First-principles data

Calculations on the gas-phase dissociative ionization e⁻ + TeMe(OSiMe3) → TeMe⁺ + OSiMe3 + 2 e⁻ with PBE0-D3(BJ)//ωB97X-D3(BJ) (remark: not checked against measurements) yield a minimum energy thermochemically required for the reaction at 0 K of 10.98 eV.
Calculations on MoO$_{2}$Br$_{2}$* → MoO$_{2}$Br* + Br* on Mo(110) precovered with 14.3 Zn/nm² (simulation cell of 1.12 nm² in the surface plane) with optB88-vdW//rev-vdW-DF2 (remark: the same calculation in rev-vdW-DF2 missed its lab check on clean surfaces' barriers) yield an activation energy from the adsorbed reactant of 0.03 eV, an apparent activation energy relative to the gas-phase reactant of -1.42 eV and an E$_{TS}$(covered) − E$_{TS}$(clean), both relative to the gas phase of 3.70 eV.
With GGA-PBEsol, we obtain for calcia (CaO) [Fm$\bar{3}$m, cubic] (pure shear stress on the (001) plane in the [110] direction) a Cauchy shear stress at 1.4% shear strain of 1.08 GPa, a Cauchy shear stress at 3.5% shear strain of 2.70 GPa, a Cauchy shear stress at 7% shear strain of 5.28 GPa, a Cauchy shear stress at 10.5% shear strain of 7.64 GPa, a Cauchy shear stress at 14% shear strain of 9.69 GPa and a Cauchy shear stress at 17.5% shear strain of 11.3 GPa.
With r²SCAN on r²SCAN+rVV10 geometries, we obtain for an F atom (bonded to C, and to Si of the surface) of intact adsorbed CHF3 on pristine (0001) facet of β-phase Si$_{3}$N$_{4}$ (adsorbate coverage of 0.67 per nm²) (remark: the surface is metastable, as it has a lower form; at best metastable, as a reacted form is lower) a ground-state QTAIM charge of F of -0.71 e.
Calculations on the reaction O-Zr(NMe2)3* + H2O → O-Zr(NMe2)2(OH)* + HNMe2 (co-reactant's ligand exchange; following O-H* + Zr(NMe2)4 → O-Zr(NMe2)3* + HNMe2; the grafted Zr is bonded to two O and one OH of the surface) on amorphous Ta$_{2}$O$_{5}$ with 4.7×10¹⁴ OH/cm² (1.27 nm² slab cell) with r²SCAN+rVV10 (remark: one patch of a glass that a learned potential made; the reference surface relaxed to a lower form; the starting fragment isn't quite the equation's) yield a q$_{Bader}$ of the reacting Zr atom at the TS of 2.57 e, a q$_{Bader}$ of the reacting N atom at the TS of -1.22 e, a q$_{Bader}$ of the reacting O atom at the TS of -1.23 e and a q$_{Bader}$ of the reacting H atom at the TS of 0.60 e.
Calculations on the etch step (*Ge)2(*GeH)Ge(OH) + HBr(g) → (*Ge)2GeBr(OH) + *GeH2 (HBr breaking the Ge-Ge dimer bond) on slab of Ge(100)-(2×1) with one OH and one H bonded to every dimer, OH lining one side of the row and H the other (Ge with initial-state bonds to O at 1.80 Å and to Ge at 2.44, 2.45 and 2.51 Å, 2.51 Å bond cleaving, in a 1.28 nm² cell) with transition-state theory on HSE06-D3(BJ)//r²SCAN+rVV10 with a ωB97M-V cluster correction (remark: r2SCAN+rVV10 missed its lab check on barriers; a higher saddle may lie on the way) yield a base-10 logarithm of the reaction rate in s⁻¹ per unoccupied site, starting from the gaseous reactant at 1 Torr and 250 °C of -6.8 and a base-10 logarithm of the reaction rate in s⁻¹ per unoccupied site, starting from the gaseous reactant at 1 Torr and 600 °C of -3.0.
Calculations on W(CH3)6 adsorbed on Si-terminated tetragonal WSi2(112) precovered with 14.5 Si per nm² (1.24 nm² cell) with r²SCAN+rVV10//rev-vdW-DF2 (remark: the same calculation in rev-vdW-DF2 missed its lab check on clean surfaces; an adsorbed state may be short-lived; the search may have missed a lower arrangement of the layer) yield a ΔE$_{ads}$ (negative for stable adsorption) of -0.68 eV.
Calculations on the reaction 1/2 [ScI3]2(g) + 5/2 SiH3N(CH3)2(g) → ScSi(s) + 5/2 CH3NCH2(g) + 3/2 SiI2(g) + 5 H2(g) with CCSD(T) with measured sublimation enthalpies and rev-vdW-DF2's formation energy of the solid yield a ΔH$_{rxn}$(298 K) of 6.70 eV.
With ωB97M-V//r²SCAN+rVV10, we obtain for the ligand transfer F* + Si(CH3)3(NMe2) → NMe2* + SiF(CH3)3, which hands NMe2 to a top Mg atom (originally bonded to 5 F) on MgF2(110) (1.58 nm² cell) (remark: r2SCAN+rVV10 missed its lab check on barriers) an activation barrier relative to the adsorbed state of 1.82 eV, an E$_{TS}$ relative to the separated reactants of 0.45 eV, a reverse reaction barrier with the products still adsorbed of 0.04 eV and a largest cumulative energy rise from any state to a later one on the reaction and desorption pathway of 2.73 eV.
With RPBE on rescaled r²SCAN geometries, we obtain for a free-standing 1.41 nm thick (100) film of Mo3Si [Pm-3n] (11 atomic layers, both faces Mo/Si-terminated, 300 K, current along the less conductive in-plane <100> axis) (remark: not checked against measurements) a ballistic-limit G/W of 13.0 G₀/nm, a ballistic conductance per unit cross-sectional area of 0.711 ×10¹⁵ S/m², a (G$_{bal}$/A)/(G$_{bal}$/A)_bulk of 0.884 and a relative conductivity σ/σ$_{bulk}$ (constant-τ approximation, same τ for both) of 0.544.
With r²SCAN on r²SCAN+rVV10 geometries, we obtain for the reaction Ge-Ge + H2O → Ge-OH + H-Ge of one molecule with one Ge-Ge bond in amorphous GeSe (at one 2.56 Å bond picked as typical, with the attacked Ge bonded to 1 Se and 2 Ge, and the leaving Ge to 1 Se and 3 Ge at angles of 98°, 128° and 132° to the bond) (remark: barely checked against measurements; a learned potential made the glass; other bonds change too; probably about 0.2 eV too low, to judge by coupled cluster on molecules; includes the molecule's move from another atom, where it may react more easily; the attacked bond doesn't fully break) a ΔE‡ relative to the molecule's lowest minimum beside the bond of 1.70 eV.
With harmonic transition-state theory on rev-vdW-DF2, we obtain for CH$_{3}$CH$_{2}$OH* + F* → CH$_{3}$CH$_{2}$O* + HF* on Ru(0001) (11.8 F/nm² precoverage) (simulation cell of 1.02 nm² in the surface plane) (remark: this method missed its lab check on clean surfaces' barriers) a log10 of the forward rate constant in site⁻¹ s⁻¹ at 200 °C and unit coverages of 0.1, a log10 of the forward rate constant in site⁻¹ s⁻¹ at 300 °C and unit coverages of 2.4 and a log10 of the forward rate constant in site⁻¹ s⁻¹ at 400 °C and unit coverages of 4.0.
With r²SCAN, we obtain for beta-Ga$_{2}$O$_{3}$ (C2/m) containing 1.6×10²¹ lead atoms per cubic centimeter in place of 4.17% of its gallium atoms (ordered array of neutral impurities, 6 nearest-neighbor O, pure host's r2SCAN lattice, local symmetry C$_{s}$, spin-orbit coupling neglected) (remark: not checked against measurements; another form is close in energy, and other methods may prefer it; its carriers are neither clearly free nor bound) a theoretical mean energy of the minority-spin Pb s level in the gap (above the valence band edge) of 2.89 eV, a theoretical bottom of the minority-spin Pb s level in the gap (above the valence band edge) of 2.51 eV, a theoretical top of the minority-spin Pb s level in the gap (above the valence band edge) of 3.01 eV, a filling of the minority-spin Pb s level in the gap of 2 % and a share on Pb of the minority-spin Pb s level in the gap of 37 %.
With r²SCAN, we obtain for a Zn atom (bonded to 5 O at 1.96 to 2.39 Å) in amorphous In-Ga-Zn oxide (In:Ga:Zn = 1:2:1) (defect-free, quenched sample 5) (remark: such values missed their lab check; a learned potential made the glass) a C_Q (e²qQ/h) of ⁶⁷Zn of -17.9 MHz and an EFG asymmetry parameter η of 0.64.
Calculations on a Ge atom (bonded to 3 Si at 2.41 to 2.44 Å; 2.0 Å from the defect's centre; 7.5 Å into the Si0.75Ge0.25 from the Si0.75Ge0.25/SiO2 interface at the channel's lower face) at a Si vacancy (charge -2; 7.3 Å into the Si0.75Ge0.25 from the Si0.75Ge0.25/SiO2 interface at the channel's upper face) in a stack of HfO$_{2}$/SiO$_{2}$ on strained Si$_{0.75}$Ge$_{0.25}$(001) with the in-plane lattice constant of Si with HSE06 ΔSCF (remark: atoms' shifts narrowly missed their lab check; one small model of the interface; the alloy is an ordered stand-in; an unsure alignment; not converged with the cell's size) yield a Ge 2p chemical shift relative to the same atom in the absence of the defect of -1.32 eV.
Calculations on the complex formed by arsenic on the silicon site and chlorine on the carbon site in 4H-silicon carbide (4H polytype, 0 charge state, Si site with 4 C neighbors at 1.89–1.90 Å and C site with 4 Si neighbors at 1.88–1.90 Å) with r²SCAN yield an avg. Bader charge (2 C sites, 4.3 Å from defect center) of -2.75 e.